Computed values

monoclinic HfO₂ in No. 14, (S_O–Ba_Hf) defect complex, charge +1, spin 1/2, on the O site with 3 Hf at a mean 2.08 Å, about C1 symmetry, nucleus: S with 2 O at 1.66 to 2.02 Å, 3 Hf at 2.48 to 3.21 Å and 1 Ba at 2.84 Å, part of the defect and with the most spin by PBEsol on HSE06 geometries (remark: this charge is never the stable one; the sign means little, as η is near 1) → quadrupole coupling eQVzz/h of ³³S -44.8 MHz
wurtzite AlN in P63mc, S on N's site next to a vacancy of N, charge +1, spin 1/2, about C1 symmetry, nucleus: S with 4 Al at 2.21 to 2.27 Å, part of the defect, 2.27 Å from the atom with the most spin by PBEsol on HSE06 geometries → quadrupole coupling eQVzz/h of ³³S -3.66 MHz, net spin on the atom (in its Voronoi cell) 0.007 electrons